First-principles data

| crystal | case | theory | remark | IS energy referenced to the separated reactants, neutral site and gas-phase HCl [eV] | final-state energy, EFS, with the bare neutral site and HCl in the gas phase as the energy zero [eV] |
|---|---|---|---|---|---|
| ordinary In-O bond in the near-interface region of a-SiO2 on a-InGaZnO4, model 2 | 0.4 Å into the amorphous SiO2 from interface 1, total charge 0, reaction: among the atoms of In-O + HCl, a step that breaks In-O, In-O and In-O and forms In-O, In-O, In-Cl and Zn-O | r2SCAN+rVV10 | one path at one site in one model; an end point may not be fully relaxed; may include a change elsewhere in the stack; not checked against measurements | 0.46 | 0.51 |